Calculated properties

With ωB97M(2)//PBE0-D3(BJ), we obtain for the gas-phase reaction AlH2(CH3) → AlH(CH2) + H2 (remark: not checked against measurements) an enthalpy of reaction at 298 K of 277.1 kJ mol⁻¹. Calculations on the gas-phase reaction CHCCHCCHCHO → CHCCHCCH + HCO with r²SCAN+rVV10//PBE0-D3(BJ) (remark: not checked against measurements) yield an enthalpy of reaction at 298 K of 279.5 kJ mol⁻¹. Calculations on the gas-phase reaction ZnCl(NiPr2) → ZnCl(NHiPr) + propene with r²SCAN-D4//PBE0-D3(BJ) (remark: not checked against measurements) yield an enthalpy of reaction at 298 K of 79.2 kJ mol⁻¹. With CCSD(T)//PBE0-D3(BJ), we obtain for the gas-phase reaction TiCl3(NEtMe) → TiHCl3 + MeN=CHMe (remark: not checked against measurements) an enthalpy of reaction at 298 K of 226.8 kJ mol⁻¹. Calculations on the gas-phase reaction MoO2Br2 + NH3 → MoO2Br(NH2) + HBr with CCSD(T)//PBE0-D3(BJ) (remark: not checked against measurements) yield an enthalpy of reaction at 298 K of 49.3 kJ mol⁻¹. Calculations on the gas-phase oxidative addition IrCl(CO)2 + H2O → IrH(OH)Cl(CO)2 with CCSD(T)//ωB97X-D3(BJ) (remark: the same calculation in ωB97M-V missed its lab check on transition metals' reaction enthalpies) yield a ΔH_rxn at 298 K of -34.0 kJ mol⁻¹. With CCSD(T)//PBE0-D3(BJ), we obtain for the gas-phase reaction WO2Br2 + SiH4 → WO2HBr + SiH3Br (remark: not checked against measurements) an enthalpy of reaction at 298 K of 52.5 kJ mol⁻¹. With optB88-vdW//PBE0-D3(BJ), we obtain for the gas-phase reaction CH3NCH2 → CH2NCH2 + H (remark: not checked against measurements) an enthalpy of reaction at 298 K of 355.9 kJ mol⁻¹.